DFT results

Calculations on ordered Zr0.5Ti0.5Al3 (space group P4/mmm) with DFT-PBEsol yield a mass density of 3.80 g/cm3, an energy above the lowest-energy combination of other phases of 24 meV per atom and a DOS at E_F of 0.39 per eV per atom.

With r²SCAN+rVV10 with HSE06 band edges, we obtain for the tetragonal MoSi2 (101)/monoclinic AlNbO4 (001) interface (remark: this method failed a lab check: a barrier's change between two metals on one substrate) a barrier height Φ_Bn of 0.584 eV and a barrier height Φ_Bp of 4.53 eV.

With DFT-r2SCAN, we obtain for Hf5Ir2Sb (space group I4/mcm) a volume of 20.5 Å3/atom.

With HSE06 + spin-orbit coupling, we obtain for the GaSb/AlGaSb (Al fraction 0.75) heterojunction (substrate: GaSb(001)) a conduction band lineup (Al0.75Ga0.25Sb measured from GaSb) of 0.428 eV, a valence band lineup (GaSb measured from Al0.75Ga0.25Sb) of 0.333 eV, a calculated band gap of GaSb of 0.589 eV and a calculated band gap of Al0.75Ga0.25Sb of 1.35 eV.

Calculations on a monoclinic Al2O3 (100)/t-ZrO2 (001) junction with r²SCAN+rVV10 yield a W_sep of 0.446 J m⁻², a shortest interatomic distance across the interface of 2.03 Å and an interface dipole barrier of 0.597 eV.

With r²SCAN+rVV10, we obtain for a cubic CsPbF3 (110)/cubic SrTiO3 (110) junction a W_sep of 1.02 J m⁻², a shortest interatomic distance across the interface of 2.03 Å and an interface dipole barrier of -1.16 eV.

With r²SCAN+rVV10 with HSE06 band edges, we obtain for the face-centered cubic Al (111)/trigonal SrSb2O6 (10-11) interface (remark: this method failed a lab check: a barrier's change between two metals on one substrate) a barrier height Φ_Bn of 0.454 eV and a barrier height Φ_Bp of 4.40 eV.

Calculations on HfSeS on PtTeSe with HSE06 with r²SCAN's spin-orbit shift yield a calculated band gap of PtTeSe of 1.13 eV and a calculated band gap of HfSeS of 1.41 eV.

With DFT-r2SCAN, we obtain for the (103) surface of zirconium monotelluride (space group I4_1md) a surface energy of 1.13 J m⁻².

Calculations on a tetragonal SnO2 (100)/orthorhombic AlGaN2 (010) [wurtzite (10-10)] junction, coincidence cell 2 with r²SCAN+rVV10 yield a W_sep of 1.32 J m⁻², a shortest interatomic distance across the interface of 1.88 Å and an interface dipole barrier of 0.900 eV.

With DFT-r2SCAN, we obtain for the (112) surface of SrBeSiO4 (space group P4_122) a surface energy of 0.97 J m⁻².

Calculations on a cubic RbH (110)/rhombohedral Bi2Te2Se (0001) junction with r²SCAN+rVV10 yield a W_sep of 0.201 J m⁻², a shortest interatomic distance across the interface of 3.41 Å and an interface dipole barrier of -0.949 eV.

With r²SCAN+rVV10, we obtain for Fm-3m HgF2(110) on P21/c Ca3WO6(001), fit 2 a W_sep of 1.94 J m⁻², a shortest interatomic distance across the interface of 2.03 Å and an interface dipole barrier of 1.40 eV.

With DFT-r2SCAN, we obtain for Y3NiIr2Al3 (space group P-62m) a mass density of 7.85 g/cm3, a cohesive energy per atom of 5.51 eV per atom and a DOS at E_F of 0.582 per eV per atom.

With r²SCAN+rVV10 with HSE06 band edges, we obtain for Fm-3m KF(100) on P-43m Cu3TaS4(110), fit 2 a valence band lineup (KF measured from Cu3TaS4) of -4.14 eV and a conduction band lineup (KF measured from Cu3TaS4) of 1.41 eV.

With r²SCAN+rVV10 with HSE06 band edges, we obtain for P-3m1 MgCl2(0001) on P42/nmc ZrO2(101) a valence band lineup (MgCl2 measured from ZrO2) of -1.33 eV and a conduction band lineup (MgCl2 measured from ZrO2) of -0.0166 eV.

Calculations on a tetragonal MgF2 (110)/B1 LiF (100) junction with r²SCAN+rVV10 yield a W_sep of 0.636 J m⁻², a shortest interatomic distance across the interface of 1.84 Å and an interface dipole barrier of 2.11 eV.

With HSE06 + spin-orbit coupling, we obtain for the ZnCdSe (Zn fraction 0.5625)/Zn0.5625Cd0.3125Mg0.125Se heterojunction (substrate: InP(001)) a conduction band lineup (Zn0.5625Cd0.3125Mg0.125Se measured from Zn0.5625Cd0.4375Se) of 0.138 eV, a valence band lineup (Zn0.5625Cd0.4375Se measured from Zn0.5625Cd0.3125Mg0.125Se) of 0.0817 eV, a calculated band gap of Zn0.5625Cd0.4375Se of 1.78 eV and a calculated band gap of Zn0.5625Cd0.3125Mg0.125Se of 2.00 eV.

With r²SCAN+rVV10, we obtain for a rutile-type RuO2 (100)/cubic BaF2 (111) junction, coincidence cell 3 (remark: this method failed a lab check: work of separation) a W_sep of 0.734 J m⁻².

With r²SCAN+rVV10 with HSE06 band edges, we obtain for the cubic Ca (110)/tetragonal InGaSb2 (100) [zincblende (110)] interface (remark: this method failed a lab check: a barrier's change between two metals on one substrate) a barrier height Φ_Bn of -0.167 eV and a barrier height Φ_Bp of 0.280 eV.

With r²SCAN+rVV10, we obtain for the interface between Ru (0001) and ZnO (10−10) (remark: this method failed a lab check: a work of adhesion's change between two substrates) a W_sep of 1.95 J m⁻², a work of adhesion (capped at twice the metal surface energy) of 1.95 J m⁻² and a contact angle of 114 °.

With r²SCAN+rVV10 with HSE06 band edges, we obtain for the orthorhombic TiSi (210)/hexagonal AlN (10-10) interface (remark: this method failed a lab check: a barrier's change between two metals on one substrate) a barrier height Φ_Bn of 2.80 eV and a barrier height Φ_Bp of 2.85 eV.

With r²SCAN+rVV10, we obtain for the interface between Os (0001) and Zr-terminated Zr2SnC (0001) a W_sep of 5.28 J m⁻², a work of adhesion (capped at twice the metal surface energy) of 5.28 J m⁻², a contact angle of 63.4 ° and an interface distance d_int of 2.44 Å.

With r²SCAN+rVV10, we obtain for a trigonal SnSe2 (0001)/rhombohedral MoS2 (0001) junction a W_sep of 0.285 J m⁻², a shortest interatomic distance across the interface of 3.46 Å and an interface dipole barrier of -0.0843 eV.

Calculations on a cubic Ar (110)/cubic GaN (110) junction with r²SCAN+rVV10 yield a W_sep of 0.130 J m⁻², a shortest interatomic distance across the interface of 2.89 Å and an interface dipole barrier of -0.471 eV.

With r²SCAN+rVV10, we obtain for Fm-3m CaTe(100) on F-43m SiC(110) a W_sep of 1.34 J m⁻², a shortest interatomic distance across the interface of 2.50 Å and an interface dipole barrier of -1.43 eV.

With derived from HSE06 and from an estimate of the branch point (r²SCAN), we obtain for HgZnSnO4 (space group P4_122) a shifted charge neutrality level (CNL) relative to the CBM of 1.090 eV.

With r²SCAN+rVV10 with HSE06 band edges, we obtain for a cubic SrF2 (110)/tetragonal CaO2 (001) heterostructure a valence band lineup (SrF2 measured from CaO2) of -3.08 eV and a conduction band lineup (SrF2 measured from CaO2) of 0.882 eV.

With DFT-HSE06, we obtain for SrGa6Al6O19 (space group P6_3/mmc) a calculated bandgap energy of 4.96 eV.

Calculations on the Fe2P-type Pd2Si (10-10)/cubic C (110) interface, coincidence cell 3 with r²SCAN+rVV10 with HSE06 band edges (remark: this method failed a lab check: a barrier's change between two metals on one substrate) yield a barrier height Φ_Bn of 4.29 eV and a barrier height Φ_Bp of 1.01 eV.

Calculations on a TiO2 (101) (I4_1/amd)/tetragonal PtS (112) junction with r²SCAN+rVV10 yield a W_sep of 0.822 J m⁻², a shortest interatomic distance across the interface of 2.04 Å and an interface dipole barrier of -0.536 eV.

With r²SCAN+rVV10 with HSE06 band edges, we obtain for Fm-3m MnO(100) on P42/mnm TiO2(100), fit 2 a valence band lineup (MnO measured from TiO2) of 1.55 eV and a conduction band lineup (MnO measured from TiO2) of 1.18 eV.